Calculated properties

CNRuTi [P6_3mc] (pressure: 2 GPa) was studied in vdW-DF-cx, where its near-Fermi-level density of states (DOS, window half-width ≈ 0.2 eV) equals 0.441 states/eV per atom.
Within DFT (PBE), 3C-CSi (remark: doubtful: the result may have an error that comes from the set-up or the analysis) is found to have an effective mass of electrons of 0.30 m_0. Experimentally, it has an electron mass of 0.31 m_e (zincblende).
Within DFT-LDA, C2Ge3Si3 [P3m1] is found to have a near-Fermi-level density of states (DOS, window half-width ≈ 0.2 eV) of 0.219 states/eV per atom.
CdCu2HgS4 [P3m1] was studied in optB88-vdW, where its average volume per atom equals 21.9 Å³/atom.